Computed values

Task: estimate the PBE result for ThSn in Fm-3m.
Answer: net magnetic moment 0.00 μB per atom

Q: What does PBE give for BaPd2 in #191?
A: The density is 7.29 g/cm³, the energy above competing phases is 129 meV/atom, the cohesive energy is 3.58 eV/atom and the states at Fermi level is 0.18 per eV per atom.

Task: estimate the HSE06, with the vacuum from r2SCAN+rVV10 result for the (0001) surface of K3Cu3As2 in R-3m.
Answer: ionisation energy by HSE06 2.76 eV and electron affinity by HSE06 0.70 eV

Q: What does r²SCAN give for the (310) surface of PrFe4P12 in Im-3 (no spin)?
A: The surface energy is 1.65 J/m².